DFT results

Formula	Case	Theory	Remark	¹¹⁵In C_Q magnitude averaged over sites and over 8 quenched models [MHz]	Mean absolute C_Q(¹¹⁵In), min. of 8 quenched samples [MHz]	¹¹⁵In NMR quadrupolar coupling C_Q (mean absolute value, maximum over 8 melt-quench models) [MHz]	Scatter (1σ) of the mean size of the quadrupole coupling C_Q of ¹¹⁵In (over 8 quenched samples) [MHz]
InGaZnO4 (amorphous, low density, 5.53 g/cm³)	non-defective	LAK on r2SCAN geometries	such values missed their lab check, which had only other elements; a learned potential made the glass	203	186	224	12